cubic Rb₃HTe (Pm3̄m, No. 221) was studied in r2SCAN with spin–orbit coupling, where its r2SCAN gap with SOC equals 3.03 eV.

Within r2SCAN meta-GGA, tetragonal La₅Zn₄Sn (P4/mmm, No. 123) is found to have a DOS at the Fermi level of 0.78 per eV per atom.